Computed values

compound & space group & case & method & remark & result \\
\hline
copper(II) chromate & Cmcm, orthorhombic & - & derived from displacements and Berry phases for the dielectric response (r2SCAN+U) & - & ω$_{min}$ of the polar optical modes 103 cm^-1 \\
V$_{3}$MgO$_{7}$ & Pnma, orthorhombic & temperature: 300, grain: 20 & Boltzmann equation in PET-OMat, on a structure that the potential relaxed and DFT didn't & without scattering by spins & MLIP-BTE κ$_{l}$ ∥ b at 300 K 4.28 W m-1 K-1; c-axis lattice thermal conductivity at 300 K from the Boltzmann transport equation with a machine-learned potential 3.30 W m-1 K-1; mean LTC in 20 nm grains at 300 K from Boltzmann transport calculations using a machine-learned force field 2.06 W m-1 K-1 \\
AlCu$_{2}$Dy & P6$_{3}$/mmc, hexagonal & - & r2SCAN & - & r2SCAN electron-phonon resistivity at 300 K in the lowest-resistivity direction, including any SOC correction 17.71 uOhm cm \\
Sn$_{3}$Zr$_{5}$P & P6$_{3}$/mcm, hexagonal & - & Meep, on r2SCAN & - & polarization extinction ratio (PER) of the wire grid at 193 nm 21.6 dB; wire grid polarizer transmission (193 nm) 32 % \\
BeCu$_{2}$GeS$_{4}$ & I$\bar{4}$, tetragonal & bands: hse06, direction: fastest, kelvin: 300, field: 100, length: 50 & ensemble Monte Carlo (on r2SCAN's valleys corrected by HSE06) & - & peak electron drift velocity 0.821 10⁷ cm/s; electric field to reach 90% of the maximum electron drift velocity 86 kV/cm; percentage fall in electron velocity from its maximum on doubling the field 10 %; electron drift velocity v$_{d}$ at E = 100 kV/cm 0.78 10⁷ cm/s; average electron energy at 100 kV/cm 0.083 eV; electron ⟨v⟩ over the first 50 nm travelled at F = 100 kV/cm 0.77 10⁷ cm/s \\
β-diniobium nitride & - & - & r2SCAN & - & current spin polarisation (positive for majority spin) 0.00 %; smallest principal plasma frequency 3.55 eV; highest Drude plasma frequency along any direction 4.48 eV; bulk resistivity times mean free path, ρ$_{0λ}$ 15.2 10⁻¹⁶ Ω m²; ρ × λ (best axis) 11.8 10⁻¹⁶ Ω m²; ρλ figure of merit along the least favorable axis 17.7 10⁻¹⁶ Ω m² \\
A-site-ordered perovskite Ru$_{4}$Cu$_{3}$LaO$_{12}$ & - & - & r2SCAN & - & largest site-resolved magnetic moment 0.83 μ_B; magnetisation μ$_{0M}$ 0.22 T; absolute DOS spin polarization at E$_{F}$ 100 % \\
GaCo$_{8}$Hf$_{3}$ & R3m, rhombohedral & - & r2SCAN & - & formation energy per atom -0.26 eV atom⁻¹ \\
scandium digermanide(0 1 0) & Cmmm, orthorhombic & - & r2SCAN & - & surface energy σ 0.38 J/m^2 \\
MgZnTi2O6 & R3 & - & HSE06 & - & largest principal value of the lattice thermal conductivity tensor at 300 K (HSE06, phonon BTE) 6.17 W m-1 K-1 \\
NaSbP$_{2}$Se$_{6}$ & P2$_{1}$, monoclinic & - & AMSET (on r2SCAN's bands) & - & electron mobility in the photodiode 2.9 cm2/V·s; photodiode hole mobility μ$_{h}$ 2.2 cm2/V·s \\
Co2VAl & Fm-3m & - & r2SCAN & - & formation energy per atom -0.44 eV atom⁻¹ \\